Computed values

When an O atom (bonded to 1 Ga and 2 Zn; 3.30 Å from the defect) at interstitial H (charge -1; as a hydroxyl; nearest metals Ga at 2.6 Å, Zn at 2.6 Å, Zn at 2.7 Å, In at 3.0 Å and Ga at 3.2 Å) in amorphous InGaZnO4 is calculated with r2SCAN meta-GGA (remark: not checked against measurements; a learned potential made the glass; it may ionize in a larger cell; metals trap two of the electrons, and in HSE06 such forms are almost never as stable as charge +1; includes a lasting rearrangement of the glass; without the cell's charged background, about 0.2 eV higher per unit of positive charge; with the core hole its sign may differ), the initial-state O 1s core-level shift (CLS) from the mean O binding energy in the defect-free film is -0.23 eV and the initial-state O 1s core-level binding energy shift relative to the same atom in the defect-free structure is -0.18 eV.